Formula	Symmetry	Case	Method	Result
In<sub>3</sub>P<sub>2</sub>As	P3m1, trigonal	P3m1 chemical order, 17% hetero-pairs	LDA	enthalpy of formation -0.20 eV atom⁻¹
Fe6Zn2BN	P4/mmm	-	MACE-MPA-0 (machine-learned potential)	min. optical phonon freq. at Γ (imag. as negative) 89.71 cm-1